Calculated properties

DFT-r2SCAN gives a Ga atom (bonded to 4 O at 1.81 to 1.86 Å) (the 2nd highest in coupling of 3 such) in a-GaZnO (Ga:Zn = 5:1) (defect-free, quenched sample 8) (remark: such values missed their lab check; a learned potential made the glass) a C_Q(⁷¹Ga) of 10.0 MHz and an asymmetry parameter η of the electric field gradient tensor of 0.40.
HISS gives the N(i) defect in ordered Hf0.5Zr0.5O2 [Pc] (net spin 1 μB at charge +2 and 0 μB at charge +1, in a metastable form at charge +1) (remark: from an extrapolated curve; such barriers missed their lab check, and real ones can be far lower) a classical electron trapping barrier from configuration-coordinate potential energy curves, defect charge +2 before capture of 1.14 eV.
PBE0-D3(BJ) on r2SCAN+rVV10 geometries predicts that the reaction Ge-Se + CH3OH → Ge-OCH3 + H-Se of one molecule with one Ge-Se bond in GeSe in the amorphous state (at one 2.42 Å bond picked as typical, with the attacked Ge bonded to 3 Se and 1 Ge, and the leaving Se to 2 Ge at an angle of 93° to the bond) (remark: the same calculation in r2SCAN+rVV10 missed its lab check on reaction energies; a learned potential made the glass; other bonds change too) has an energy change on reaction, starting from the free gas and the gas-free glass (negative when favoured) of 1.59 eV.
r2SCAN on r2SCAN+rVV10 geometries predicts that a surface N atom (bonded to 3 Al, and to Mo of the adsorbate; level with the adsorbate-free surface's top heavy atom) beside reacted MoF6 (split into F4Mo (on Al and N) and 2 × F (on Al)) on clean AlN(10-10) surface (coverage 1.08 per nm²) (remark: other products may be lower) has a Bader effective charge of nitrogen in the ground state of -1.85 e.
r2SCAN+rVV10 predicts that the band of the antisymmetric Si-C stretch of CH3 bonded to Si (mixed with the rock of CH3 bonded to Si; 2 modes per cell) at the reacting site after the step O-H* + SiMe3(NMe2) → O-SiMe3* + HNMe2 on dehydrated a-SiO2 with 1.4 free OH groups per nm² and strained, exposed Si atoms (1.5 nm² cell) (remark: such values missed their lab check in r2SCAN+rVV10; one small patch, and a learned potential made the glass; the product may have lower forms) has a minimum harmonic wavenumber among the band's modes of 694 cm^-1 and a harmonic wavenumber of the highest mode in the band of 703 cm^-1.
ωB97X-D3(BJ) predicts that the gas-phase proton-transfer reaction Ta(CH3O)3Cl2 + CH3OH → Ta(CH3O)4Cl + HCl has a bond length r(Ta–Cl) (reactant 1, reacting bond) of 2.42 angstrom, a MBO of the reacting Ta–Cl bond in reactant 1 of 0.85, a Hirshfeld atomic charge on tantalum in reactant 1 of 0.79 e, a separation between the H and O atoms of the second reactant's reacting bond of 0.96 angstrom and a Mayer bond order of the second reactant's reacting hydrogen–oxygen bond of 0.98.
DFT-r2SCAN predicts that Mg at the fcc Cu Σ9 (114)[1-10] symmetric tilt GB (substituting for Cu 3.2 Å from the boundary plane, one solute atom per 1.08 nm²) (remark: this method missed its lab check) has a segregation energy from substitutional solution in bulk copper (negative when the solute is bound) of 0.03 eV.
r2SCAN ΔSCF on r2SCAN+rVV10 geometries gives a Ti atom (in C6H18N3Ti; bonded to 3 N, and to As of the surface) of the adsorbed product of the step Ti(NMe2)4 → Ti(NMe2)3* + NMe2* on bare GaAs(110) (coverage 0.74 per nm²) (remark: not checked against measurements; the product may have lower forms; less sure for a transition metal in a compound) an initial-state part of the Ti 2p3/2 shift (relative to Ti bonded to 4 N in gaseous Ti(NMe2)4) of 2.42 eV.
DFT-HSE06 predicts that P replacing one Si atom near the interface of the Si2N2O/Si(001) stack after H addition (3.5 Å into the Si from interface 1) (remark: one site in one model; this method missed its lab check) has an isotropic 29Si hyperfine splitting constant of the atom bearing the most spin density, in the +1 charge state of -490.7 MHz.
DFT-r2SCAN predicts that Si_As substitutional defect at a 90° Shockley partial with Al core in AlAs [F-43m] (Burgers vector 1/6⟨112⟩, line along ⟨110⟩, glide plane (111), core structure: glide set, with the double-period reconstruction, one defect per 16.1 Å of line) (remark: not checked against measurements; includes the potential of a charged line, which depends on the cell) has an ε(+1/-1) − E_VBM,bulk at the core of 1.20 eV.
DFT-r2SCAN gives an In atom (bonded to 5 O; 2.82 Å from the defect) at an O vacancy with one H 3.3 Å away (charge -1; as H on metal; the missing O was bonded to 3 In; the metals nearest to the vacant site are In at 1.4 Å, In at 1.9 Å, In at 2.3 Å, In at 3.1 Å and In at 3.8 Å) in In2O3 in the amorphous state (remark: not checked against measurements; a learned potential made the glass; metals trap two of the electrons, and in HSE06 such forms are almost never as stable as charge +1; without the cell's charged background, about 0.2 eV higher per unit of positive charge; with the core hole its sign may differ) an In 1s binding energy shift without final-state effects, relative to the In average in the defect-free film of -0.36 eV and a defect-induced initial-state shift in the In 1s binding energy of the same atom of -0.10 eV.
r2SCAN+rVV10 on rev-vdW-DF2 geometries predicts that an ordered monolayer of the carboxylic acid C12H24O3 (R-COOH → RCOO* + H*, R = 11-hydroxyundecyl, H* on a surface anion) on adsorbate-free rutile-type TiO2(110) (3.49 molecules per nm², 2 per cell) (remark: this kind of calculation missed its lab check; sensitive to the slab's thickness; such changes were mostly too negative) has a surface-dipole contribution to the work function change on coating (vacuum-level step, no band bending) of -1.03 eV.